DFT results

formula	space group	system	functional	remark	result
TaHf₂VC₄	R-3m, no. 166	neutral N interstitial defect, 32 atoms per supercell	v2-sregTM	-	D(E) averaged from about 0.4 eV below to about 0.4 eV above EF 0.319 states/eV per atom
Hf4TiCrC4	C2/m	neutral N interstitial, 30-atom cell, from the pure elements	PET-OMat-S (machine-learned potential)	-	defect formation energy -3.00 eV
Sn₃AlAg₁₂	P4/mmm, no. 123	-	r2SCAN+SOC	doubtful: it includes the strain energy of another functional's geometry	formation enthalpy 0.03 eV atom⁻¹
CoRu₅Ta₂	P4/mmm, no. 123	substitutional Nb on the Ta site (next to 4 Co and 8 Ru), dopant: Nb, 25%	WC	-	D(E) averaged from about 0.4 eV below to about 0.4 eV above EF 1.147 states/eV per atom
WTiN₂ (11-20) surface	P3m1, no. 156	4.6 Å thick layer	optB88-vdW	-	vacuum work function 3.92 eV
CuPd₈Ge₂	Immm, no. 71	-	SOGGA	doubtful: it includes the strain energy of another functional's geometry	formation enthalpy -0.35 eV atom⁻¹
PtBaN	P4₂/mmc, no. 131	-	DFT (PBEsol)	-	D(E) averaged from about 0.4 eV below to about 0.4 eV above EF 0.290 states/eV per atom
Al₅Ta₄	I4/mmm, no. 139	substitutional Sn on the Al site (next to 8 Al and 4 Ta), sublattice concentration 1/15	PET-MAD-S 1.6 (machine-learned potential)	-	substitution energy 1.23 eV
SrRh2Sn2	I4/mmm	(100) surface, 4.4 Å film	HISS	doubtful	D(E) averaged from about 0.2 eV below to about 0.2 eV above EF 0.514 states/eV per atom
TiSiO₄	I4₁md, no. 109	-	QSGW	-	calculated band-gap energy 4.41 eV
PdRuZr₂	P4/mmm, no. 123	-	DFT (r2SCAN)	-	D(E) averaged from about 0.2 eV below to about 0.2 eV above EF 0.774 states/eV per atom; mean carrier speed at the Fermi energy 4.481 10⁵ m/s
NiCu2Sn4	C2/m	(010) surface, 6.2 Å film	HSE12	-	vacuum work function 4.43 eV
ordered Ta₀.₅Nb₀.₅W₂Mo	P-4m2, no. 115	-	HISS	-	D(E) averaged from about 0.4 eV below to about 0.4 eV above EF 0.325 states/eV per atom
ordered Bi₂S₂.₅Se₀.₅	C2/m, no. 12	-	MS1	doubtful: it includes the strain energy of another functional's geometry	formation enthalpy -0.23 eV atom⁻¹
Co₂Mn (001) surface	Cmcm, no. 63	5.8 Å thick layer	DFT (r2SCAN)	doubtful	surface energy 0.86 J/m²
anti-Th3P4-type Gd₄Sb₃	-	substitutional Zr on the Gd site, sublattice concentration 1/16	DFT (PBEsol)	-	D(E) averaged from about 0.4 eV below to about 0.4 eV above EF 2.409 states/eV per atom; spin polarization around the Fermi energy -69.08 %; net spin magnetisation per cell 111.3 μ_B; maximum site-projected spin moment 7.227 μ_B
CuPt₂Mo₄Nb	P-4m2, no. 115	neutral Nb-site vacancy, 32 atoms per supercell	DFT (r2SCAN)	-	D(E) averaged from about 0.4 eV below to about 0.4 eV above EF 0.841 states/eV per atom
LuFrSe₂ (11-20) surface	R-3m, no. 166	6.2 Å thick layer	HSE12s	-	calculated band-gap energy 2.16 eV
Cu₂PSe₄	I-42m, no. 121	-	SevenNet-l3i5 (machine-learned potential)	-	lowest q = 0 optical phonon frequency ν_opt (minus sign if imaginary) 42.05 cm^-1
Rb2RuCl4Br2	I4/mmm	-	DFT (PBEsol)	-	K0 14 GPa
β′-MoO₃	-	substitutional Lu on the Mo site (site 1 of 2), sublattice concentration 1/8	DFT (PBEsol)	doubtful: the cell isn't fully relaxed	net spin magnetisation per cell 3 μ_B; maximum site-projected spin moment 0.523 μ_B
In₂Ir	-	film with its surfaces parallel to the (110) planes, about 9 Å thick, with magnesium in place of the outermost indium	DFT (r2SCAN)	doubtful	D(E) averaged from about 0.2 eV below to about 0.2 eV above EF 0.428 states/eV per atom
AlGa₂As₃	I-4m2, no. 119	neutral As on the Ga site, 30 atoms per supercell	DFT (r2SCAN)	-	average outward displacement of the defect's nearest neighbors 0.143 Å; largest host-atom relaxation distance 0.162 Å
ordered MgBr₀.₅I₁.₅	Pm, no. 6	neutral I-site vacancy (site 1 of 3), 24 atoms per supercell	rVV10	-	net spin magnetisation per cell 1 μ_B; maximum site-projected spin moment 0.069 μ_B